Calculated properties

| crystal | theory | activation barrier from the separately adsorbed reactants [eV] |
|---|---|---|
| elementary step CHCCHCCHCHO* + O* → CHCCHCCHCO* + OH* on Ru(0001) | RPBE//rev-vdW-DF2 | 1.51 |